Computed values

compound & system & functional & remark & segregation energy at the most favourable site relative to the corresponding bulk CoSi$_2$ site, negative if bound [eV] \\
\hline
Ru on the Si site at the Σ9 (221)[1$\bar{1}$0] symmetric tilt GB in CaF₂-type CoSi$_2$ & 0.79 solute atoms/nm² & RPBE & not checked against measurements & -1.26 \\